Compound, Space group, Functional, Result
BaCu₂Ge₃O₉·H₂O, "Cmcm, No. 63", r2SCAN, magnetic moment 0.11 μB per atom
Sc2MgZn2, P4/mbm, r2SCAN, interband ε2 (0.5 eV) 88; interband ε2 (0.75 eV) 62; interband ε2 (1 eV) 34; interband ε2 (1.25 eV) 22; interband ε2 (1.5 eV) 18; interband ε2 (2 eV) 20